Calculated properties

| Formula | Case | Theory | Remark | Log10 of the uptake rate on Cu(111) over that on SiOCH (350 °C) |
|---|---|---|---|---|
| uncovered Cu(111) compared with a SiOCH surrogate, methylated amorphous SiO2 carrying 2.8 Si-bound CH3 and 1.4 OH per nm² | initial uptake of RuO4 after the inhibitor HCOOH (100 Pa; a layer with a one-molecule gap in each cell wherever it stays), precursor partial pressure 10 Pa | transition-state theory on rev-vdW-DF2//r2SCAN+rVV10 (no better than guessing on published processes) | this method missed its lab check on sticking probabilities; first steps on ideal surfaces, not a film's selectivity; one patch of a glass that a learned potential made; the slab may have a lower form; this approach missed its lab check on selectivity; uptake on SiOCH may be too low | 6.3 |